Calculated properties

When GeS (Pnma) is measured, the formation enthalpy is -69 kJ/mol (298 K). Within rVV10, orthorhombic germanium monosulfide in Pnma is found to have an enthalpy of formation of -0.43 eV atom⁻¹. Within PBEsol, LaIr3B2 in P6/mmm is found to have an enthalpy of formation of -0.66 eV atom⁻¹. Ba2TiZrO6 in P4/mmm was studied in r2SCAN, where its enthalpy of formation equals -3.54 eV atom⁻¹. BaRu2P2 in I4/mmm was studied in r2SCAN (remark: doubtful: it includes the strain energy of another functional's geometry), where its enthalpy of formation equals -1.07 eV atom⁻¹. CsBaI3 in Pm-3m was studied in PBE, where its enthalpy of formation equals -1.77 eV atom⁻¹. Within WC, HfGe2TiO8 in C2/m (remark: doubtful: it includes the strain energy of another functional's geometry) is found to have an enthalpy of formation of -2.48 eV atom⁻¹. MgZn2O3 in P3m1 was studied in PBE, where its enthalpy of formation equals -1.85 eV atom⁻¹. SrCaTa2O6 in P4/mmm was studied in PW91 (remark: doubtful: it includes the strain energy of another functional's geometry), where its enthalpy of formation equals -2.92 eV atom⁻¹.